crystal & space group & functional & magnetic moment [μB/atom] \\
\hline
LaCoGe$_{3}$ & I4mm & PBE0 & 0.0 \\